First-principles data

According to r2SCAN+rVV10, the neutral thulium vacancy (VTm) in Tm₃PmNd₄Se₈ (space group R3̄m, No. 166) (Tm-rich conditions) has an E_f (unrelaxed) of 1.15 eV. According to r²SCAN, the neutral oxygen vacancy (VO) in indium gallium zinc oxide (space group Cmcm, No. 63) (8f (0, 0.24, 0.51), under oxygen-rich growth conditions) has an E_f (unrelaxed) of 4.51 eV and a ΔM_net of 0.0 μB. According to r2SCAN+rVV10, a neutral Cd vacancy in Cd3ZnSe4 (space group P-43m) (Cd-rich) has an E_f (unrelaxed) of 4.00 eV. At the r²SCAN level, a neutral Ti vacancy in Ti4Mn2N (space group Fd-3m) (site 16c at 0 0 0, Ti-rich) (remark: ends as Mn on Ti's site beside a vacancy of Mn) shows an E_f (unrelaxed) of 2.57 eV and a ΔM_net of 2.3 μB. According to r²SCAN, a neutral Ir vacancy in NbIrSn (space group F-43m) (Ir-rich) has an E_f (unrelaxed) of 4.80 eV. At the r2SCAN+rVV10 level, the neutral bismuth vacancy (VBi) in Bi₂GeS₄ (space group R3̄m, No. 166) (Bi-rich conditions) shows an E_f (unrelaxed) of 3.95 eV and a ΔM_net of 1 μB. At the r²SCAN level, a neutral Ti vacancy in half-Heusler TiNiSn (space group F-43m) (Ti-rich) shows an E_f (unrelaxed) of 4.23 eV and a ΔM_net of 2 μB. According to r²SCAN, the neutral neodymium vacancy (VNd) in Pd₉Mg₂Nd (space group P4/mmm, No. 123) (Nd-rich conditions) has an E_f (unrelaxed) of 4.98 eV and a net magnetic moment change without the 4f contribution of 0.0 μB. According to r²SCAN, the neutral phosphorus vacancy (VP) in NiZr₂P (space group P2₁/m, No. 11) (P-rich conditions) has an E_f (unrelaxed) of 4.95 eV and a ΔM_net of 0.0 μB. At the r²SCAN level, the neutral aluminum vacancy (VAl) in Al₉Sr₅ (space group R3̄m, No. 166) (Wyckoff position 6c at (0, 0, 0.38), Al-rich limit) shows an E_f (unrelaxed) of 1.48 eV. At the r²SCAN level, the neutral gallium vacancy (Vac_Ga) in Heusler GaVNi₂ (Ga-rich conditions) shows an E_f (unrelaxed) of 3.06 eV. According to r²SCAN, a neutral Cu vacancy in Cu2MgSiS4 (space group Pmn21) (Cu-rich) has an E_f (unrelaxed) of 0.82 eV. At the r2SCAN+rVV10 level, the neutral cesium vacancy (VCs) in CH₃CsN₂O (space group P2₁2₁2₁, No. 19) (Cs-rich conditions) shows an E_f (unrelaxed) of 5.16 eV and a ΔM_net of 1 μB. According to r²SCAN, the neutral gold vacancy (VAu) in Sn₂Au₂Sr (space group P4/nmm, No. 129) (2a site (0.75, 0.25, 0), Au-rich conditions) has an E_f (unrelaxed) of 0.96 eV. According to r²SCAN, the neutral oxygen vacancy (VO) in ScY₇O₁₂ (space group C2/c, No. 15) (8f (0.13, 0.36, 0.03), under oxygen-rich growth conditions) has an E_f (unrelaxed) of 7.05 eV and a ΔM_net of 0.0 μB. According to r²SCAN, the neutral nitrogen vacancy (VN) in NiCa₂N₂ (space group I4/mmm, No. 139) (N-rich conditions) has an E_f (unrelaxed) of 2.96 eV and a ΔM_net of 1 μB. At the r²SCAN level, the neutral niobium vacancy (VNb) in Nb₂SrBa₃O₉ (space group P6₃/m, No. 176) (Nb-rich conditions) shows an E_f (unrelaxed) of 18.02 eV and a ΔM_net of 1 μB. According to r²SCAN, the neutral sulfur vacancy (VS) in La₄NS₃Cl₃ (space group P6₃mc, No. 186) (S-rich conditions) has an E_f (unrelaxed) of 4.77 eV and a ΔM_net of 0.0 μB. At the r²SCAN level, the neutral carbon vacancy (VC) in α-titanium silicon carbide (C-rich conditions) shows an E_f (unrelaxed) of 2.93 eV and a ΔM_net of 0.0 μB. At the r²SCAN level, the neutral titanium vacancy (VTi) in beta-bismuth tetratitanate (Ti-rich chemical potentials, position 4i, (x, y, z) = (0.12, 0, 0.53)) shows an E_f (unrelaxed) of 17.15 eV and a ΔM_net of 2 μB. According to r²SCAN, the neutral phosphorus vacancy (VP) in Sc₃P₂ (space group Pnma, No. 62) (Wyckoff position 4c at (0.13, 0.25, 0.29), P-rich limit) has an E_f (unrelaxed) of 4.62 eV and a ΔM_net of 0.0 μB. According to r2SCAN+rVV10, the neutral aluminum vacancy (VAl) in zincblende aluminum antimonide (Al-rich conditions) has an E_f (unrelaxed) of 3.44 eV and a ΔM_net of 1.1 μB. According to r²SCAN, a neutral Rh vacancy in Rh2Sn (space group Pnma) (site 4c at 0.17 0.25 0.57, Rh-rich) has an E_f (unrelaxed) of 0.93 eV. According to r²SCAN, the neutral gold vacancy (VAu) in Au₂Sc (space group I4/mmm, No. 139) (Au-rich conditions) has an E_f (unrelaxed) of 1.76 eV and a ΔM_net of 0.0 μB.